First-principles data

Compound & Symmetry & System & Theory & Remark & Result \\
\hline
Hf$_{0.5}$Zr$_{0.5}$O$_2$ (polar orthorhombic, Pca2_1) co-doped with Y on 6.25% and Ge on 3.12% of cation sites, with charge-compensating vacancies on 1.56% of the O sublattice & - & zero stress, single Zr$_{15}$Hf$_{14}$Y$_2$GeO$_{63}$ SQS, lowest-energy unconstrained switching path found, 32 f.u. reversed & DFT (PBEsol) & not checked against measurements & transition-state energy for polarization switching, relative to the initial polar state 30.6 meV per formula unit \\
the reaction Ru(acac)* → Ru(CH3C(O)CHC(CH2)O)* + H* on Ru(10-15) & - & acac: acetylacetonate & harmonic transition-state theory on optB88-vdW//rev-vdW-DF2 & the same calculation in rev-vdW-DF2 missed its lab check on barriers & log10 of the rate constant of the forward reaction in s⁻¹ at 200 °C 8.6; log10 of the rate constant of the forward reaction in s⁻¹ at 300 °C 9.2; log10 of the rate constant of the forward reaction in s⁻¹ at 400 °C 9.7; log10 of the reverse rate coefficient in s⁻¹ per surface site at 300 °C, for unit coverages of the reacting species 3.3 \\
clean monoclinic HfO$_2$(-111) slab & - & Hf atom (bonded to 4 N, and to 2 O of the surface) of intact adsorbed Hf(NEtMe)4, θ = 0.76 nm⁻² & HSE06 ΔSCF on r2SCAN+rVV10 geometries & not checked against measurements; less sure for a transition metal in a compound & hafnium 4f7/2 photoemission binding-energy shift ΔE$_b$, referenced to Hf bound to 4 N in tetrakis(ethylmethylamino)hafnium gas 0.50 eV \\
otherwise H-covered Si(001)-2×1 & - & reaction GeH3* → GeH* + H2(g) (elimination from an adsorbed fragment; the group's H leaves with one of its own H atoms) at the two atoms of one dimer (Si-GeH3 and Si-H), 2.36 nm² cell & transition-state theory on ωB97M-V//r2SCAN+rVV10 with a CCSD(T) cluster correction & not checked against measurements; a higher saddle may lie on the way; the surface rearranged as it relaxed & log10 of the rate coefficient for crossing the barrier, in s⁻¹, at 400 °C -0.5; log10 of the rate coefficient for crossing the barrier, in s⁻¹, at 600 °C 2.6; log10 of the rate coefficient for crossing the barrier, in s⁻¹, at 800 °C 4.6; log10 of the rate coefficient for crossing the barrier, in s⁻¹, at 1000 °C 6.0 \\
amorphous oxide with a metal composition of In:Ga:Zn = 4:1:1 & - & O atom (bonded to 3 In and 1 Ga; to 2 In and 1 Ga without the defect; 3.63 Å from the defect) at interstitial H (charge -1; as a hydroxyl; nearest metals Ga at 2.4 Å, In at 2.6 Å, In at 2.7 Å, In at 2.8 Å and In at 3.2 Å) & LAK on r2SCAN geometries & such values missed their lab check; a learned potential made the glass; metals trap two of the electrons, and in HSE06 such forms are almost never as stable as charge +1; includes a lasting rearrangement of the glass; the sign means little, as η is near 1 & nuclear quadrupole coupling constant C_Q of ¹⁷O -3.47 MHz \\
amorphous oxide with a metal composition of In:Ga:Zn = 1:1:2 & - & O atom (bonded to 1 In, 1 Ga and 1 Zn; 2.51 Å from the defect) at interstitial H (charge -1; as H on metal; nearest metals Zn at 1.7 Å, Ga at 1.7 Å, Zn at 2.9 Å, Zn at 3.0 Å and In at 3.3 Å) & DFT (r2SCAN) & such values missed their lab check; a learned potential made the glass; usually not the lowest form at this charge; includes a lasting rearrangement of the glass & nuclear quadrupole coupling constant C_Q of ¹⁷O 6.04 MHz; electric field gradient asymmetry parameter 0.20 \\
amorphous oxide with a metal composition of In:Ga:Zn = 2:3:1 & - & In atom (bonded to 6 O; 2.81 Å from the defect) at interstitial H (charge +1; as a hydroxyl; nearest metals Ga at 2.6 Å, In at 2.6 Å, Ga at 2.7 Å, In at 2.8 Å and In at 3.0 Å) & LAK on r2SCAN geometries & such values missed their lab check, which had only other elements; a learned potential made the glass & ¹¹⁵In quadrupolar coupling constant C_Q 343 MHz \\
a shorted capacitor of tetragonal (P4mm) PbZr0.5Ti0.5O3 (001) between IrO2-ended SrIrO3(001) electrodes & - & 17 cation planes thick, ending in PbO, ordered alloy, cubic perovskite SrIrO3 strained to fit the film, abrupt single-domain model, planes counted from the interface that the polarization points away from & r2SCAN+rVV10 & not checked against measurements & layer-resolved out-of-plane cation–anion polar shift (cation layer 13) 0.43 angstrom; layer-resolved out-of-plane cation–anion polar shift (cation layer 14) 0.32 angstrom; layer-resolved out-of-plane cation–anion polar shift (cation layer 15) 0.41 angstrom; layer-resolved out-of-plane cation–anion polar shift (cation layer 16) 0.33 angstrom; layer-resolved out-of-plane cation–anion polar shift (cation layer 17) 0.34 angstrom \\
amorphous InGaZnO$_4$ (a-InGaZnO$_4$) & - & O atom (bonded to 2 In, 1 Ga and 1 Zn; 2.99 Å from the defect) at interstitial H (charge +1; as a hydroxyl; nearest metals Ga at 2.4 Å, Ga at 2.5 Å, Zn at 2.7 Å, Ga at 3.0 Å and Ga at 3.1 Å) & DFT (r2SCAN) & not checked against measurements; a learned potential made the glass; without the cell's charged background, about 0.2 eV higher per unit of positive charge; with the core hole its sign may differ & initial-state O 1s core-level binding energy shift relative to the O average in the defect-free film 0.17 eV; defect-induced initial-state shift in the O 1s binding energy of the same atom 0.10 eV \\
a free-standing (01-12) film of 3 cation layers cut from α (corundum, R-3c) Ga2O3 & - & indexed on a 5.0 × 5.0 × 13.4 Å cell, bare & one-shot HSE06 on r2SCAN+rVV10 orbitals and geometries & not checked against measurements; the k-mesh can miss a band edge & ionisation potential referenced to the higher of the two faces' vacuum levels 8.52 eV; ionization potential (IP) at the face with the lower vacuum level 7.13 eV; electron affinity (EA) at the higher-vacuum-level face 4.93 eV; E$_{EA}$ on the low-vacuum-level side of the slab 3.54 eV; computed electronic band gap (counting any surface states) 3.59 eV \\
gas-phase reaction [Cd(NEtMe)2]2 → 2 Cd(NEtMe)2 & - & - & PBE0-D3(BJ) & not checked against measurements & Δ$_{diss}$H(298 K) 141.6 kJ mol⁻¹; reaction entropy at 298 K and 1 bar 210 J/(mol K) \\
reaction CF$_3$SH(g) + e⁻ → CF$_3$(g) + SH⁺(g) + 2e⁻ & - & parent molecule: trifluoromethanethiol & ωB97M-V//ωB97X-D3(BJ) & not checked against measurements & thermochemical onset at 0 K 13.74 eV \\
one H2 molecule on free-standing graphene with a 21.8° tilt boundary of pentagons and heptagons & - & - & transition-state theory on HSE06-D3(BJ) on r2SCAN+rVV10 geometries & not checked against measurements; rough, by a factor of ten or more; no tunnelling & log10(k/s⁻¹) for crossing the permeation barrier, per pore, from the gas at 1 bar and 25 °C -123.9; log10(k/s⁻¹) for crossing the permeation barrier, per pore, from the gas at 1 bar and 400 °C -51.5 \\
Al(C$_2$H$_5$)$_3$_ad → Al(C$_2$H$_5$)$_2$_ad + C$_2$H$_5$_ad on CuAl$_2$(001) (θ phase, Al-terminated, 2.2 preadsorbed acac/nm²) & - & 1.83 nm² cell, acac: acetylacetonate & harmonic transition-state theory on RPBE//rev-vdW-DF2 & the layer has a lower arrangement that the search missed; the surface itself rearranges; the layer rearranges into a higher form than its reference, and a lower one may exist; only an estimate, as no saddle converged; may be too fast, as any rise to the separated fragments isn't counted & base-10 logarithm of the reaction probability per incident gas molecule at 300 °C, if not blocked by the layer -27.2 \\
quartz (SiO$_2$) & P3$_2$21, #154 & B atom occupying a Si lattice site complexed with a C atom occupying an O lattice site, charge -1, spin 1, about C1 symmetry, nucleus: O with 2 Si at 1.60 to 1.64 Å, 2.84 Å from the atom with the most spin & hybrid DFT (HSE06) & - & isotropic ¹⁷O hyperfine constant A$_{iso}$ -3.69 MHz; ¹⁷O axial hyperfine parameter b with A∥ = a + 2b -2.07 MHz; ¹⁷O NQCC -5.13 MHz; asymmetry parameter η 0.24; spin-up minus spin-down electron count in the atom's Voronoi cell 0.030 electrons; PAW-sphere s spin population of the atom 0.001 electrons \\
beta-Si$_3$N$_4$ (0001) surface bearing 6.0 NH$_2$ and 6.0 NH per nm² & - & etch step (*N)2Si(OH)2 + H2O(g) → (*N)Si(OH)3 + *NH (H2O breaking the Si-N back bond; once the site has reacted with 1 H2O; the site also has a dative bond to *NH2), A = 1.50 nm² per surface cell & HSE06-D3(BJ)//r2SCAN+rVV10 & r2SCAN+rVV10 missed its lab check on barriers; a higher saddle may lie on the way; a lower path may exist & intrinsic barrier from the adsorbed state 1.27 eV; apparent activation barrier relative to the separated reactants 0.71 eV \\